Simulation summary

PBEsol gives Bi1 Ca2 O6 Ta1 (space group Amm2) an atomic volume of 20.9 Å3/atom.
LDA gives a sheet of Cl2 Zn1 (+1.5% biaxial strain in its plane) (remark: without LO-TO splitting) a highest Γ-point phonon frequency of 281 cm-1.